{"compound": "Tm2HfN3", "space_group": "Immm, orthorhombic", "method": "r²SCAN, from the optical spectrum", "plasma energy of the free electrons [eV]": 5.59}